crystal & case & theory & C_Q(²⁵Mg) [MHz] & net spin within the atom's Voronoi cell [electrons] \\
\hline
magnesium monoxide (MgO) & Pd incorporated on the Mg sublattice, charge -1, spin 1/2, about D4h symmetry, nucleus: Mg with 6 O at 2.09 to 2.13 Å, 2.95 Å from the atom with the most spin, mean of 4 alike & DD-PBE0 on HSE06 geometries & -1.61 & -0.002 \\